First-principles data

formula & symmetry & system & method & remark & result \\
\hline
Ge₄Se₉ & Pca2₁ & - & HSE06+D3 & - & formation energy -0.3 eV per atom \\
TaTiZrSrN₄ & R3m & - & r2SCAN meta-GGA & - & density 7.99 g/cm³; energy above competing phases 135 meV/atom; cohesive energy 6.43 eV/atom; states at Fermi level 0.31 per eV per atom \\
TiWO2(PO4)2 & P21 & - & r2SCAN+U & - & formation energy -2.6 eV per atom \\
Fe₂CaBaO₅ & P4/mmm & O self-interstitial (Oᵢ) & r2SCAN+U & - & binding energy of one added O atom -0.14 eV; volume that one added O atom takes up 6.5 Å³; change of the cell's net moment with one O atom added 0.00 μB; size of the change of volume on adding one O atom 6.5 Å³ \\
Bi₃Ca₂Sr₂K₃F₂₀ & I4₁/amd & (001) slab & r2SCAN meta-GGA & - & surface energy 0.3 J/m² \\
Tm3Bi13O24 & P1 & (10-1) surface & r2SCAN meta-GGA & - & surface energy 0.5 J/m² \\
W₃TaHf₂ & R3̄m & (011̄5) slab & r2SCAN meta-GGA & - & work function 4.0 eV \\
MnSn3O8 & Cmmm & - & r2SCAN+rVV10 & - & volume 11 Å³ per atom \\
AgAc₅S₄ & P4/mmm & - & r2SCAN+rVV10 & - & shear modulus 32 GPa; Young's modulus 83 GPa \\
NaKCsBP₂ & P4/nmm & Be substituting for B (Be_B) & the study of a defect (r2SCAN, against HSE06's band edges, with one trapped carrier's self-interaction removed) & - & defect's formation energy in mid-gap, under the growth that favours it 0.49 eV \\
RaCO₃ & P2₁/m & - & r2SCAN+rVV10 & - & volume 17 Å³ per atom \\
GaTaO4 & C2/m & - & HSE06 hybrid DFT & without LO-TO splitting & highest zone-center phonon 949 cm⁻¹ \\
BaSrPt & R-3m & - & rev-vdW-DF2 & - & magnetic moment 0.0 μB per atom \\
Tc₂RhO₆ & P4₂/mnm & NM calculation & r2SCAN meta-GGA & - & formation energy -1.4 eV per atom \\
Li3Ni2ZnAs3 & Amm2 & (011) surface, no spin & r2SCAN+rVV10 & - & surface energy 1.0 J/m² \\
CaBiO2Cl & I4mm & - & r2SCAN+rVV10 & - & formation energy -2.3 eV per atom \\
TaCaO₃ & Pnma & (011) slab & r2SCAN meta-GGA & - & surface energy 1.1 J/m² \\
KNa2As & Pmmn & - & HSEsol & - & magnetic moment 0.0 μB per atom \\
Hf₁₅Te₁₆ & I4mm & - & r2SCAN+rVV10 & - & magnetic moment 0.0 μB per atom \\
WPbTe₃ & P1̄ & - & r2SCAN+rVV10 & - & mean surface energy of the equilibrium shape 0.35 J/m²; share of the equilibrium shape on its main form of face 51 %; flatness of the equilibrium shape 2.42; elongation of the equilibrium shape 1.1; formation energy of a 5 nm particle -0.132 eV per atom \\
BaSrGe & Pnma & (001) surface & r2SCAN meta-GGA & - & adsorption energy of whole NH3 in r2SCAN -0.69 eV \\
Nd2YMgO5Cl & P21/c & - & r2SCAN+rVV10 & 4f moments left out & magnetic moment 0.0 μB per atom \\
Ba3CoO5 & P4/ncc & - & r2SCAN+rVV10 & - & volume 17 Å³ per atom \\
Ga₃Pt₉Er₂ & C2/c & (101̄) slab & r2SCAN meta-GGA & - & surface energy 1.7 J/m² \\
Mg₃B₄ & R3̄m & - & revTPSS & - & formation energy -0.1 eV per atom \\
Ta5Ag & Cmmm & - & r2SCAN meta-GGA & - & density 15.58 g/cm³; energy above competing phases 130 meV/atom; cohesive energy 6.99 eV/atom; states at Fermi level 0.81 per eV per atom \\
AlInRhZr₇ & P4/mmm & neutral In-site vacancy (V_In), In-rich conditions & DFT (PBEsol) & - & formation energy 3.8 eV \\
ZrTeO₅ & C2/c & - & r2SCAN meta-GGA & - & density 5.62 g/cm³; energy above competing phases -33 meV/atom; cohesive energy 5.33 eV/atom \\
PdSr₂O₃ & Immm & - & r2SCAN+rVV10 & - & shear modulus 66 GPa; Young's modulus 165 GPa \\
CoMn₄GeB₂ & I4/mcm & - & revTPSS & - & formation energy -0.4 eV per atom \\
Be₂Y₂SiO₇ & P2₁ & site: Y1 & r2SCAN+U ΔSCF & - & Stokes shift of Ce³⁺ 0.37 eV \\
V₁₃S₂₇ & P1̄ & - & r2SCAN meta-GGA & - & formation energy -1.0 eV per atom \\